gaseous [(NbF5)2]⁺, doublet, cation of: niobium pentafluoride dimer / ωB97X-D3(BJ) / Hirshfeld q_min(Nb): 1.17 e / maximum Hirshfeld atomic charge q_max(Nb): 1.18 e / Hirshfeld q_min(F): -0.20 e / maximum Hirshfeld atomic charge q_max(F): 0.12 e / integrated spin density on each Nb atom (Hirshfeld partitioning): 0.00 / lowest Hirshfeld spin population among the fluorine atoms: 0.00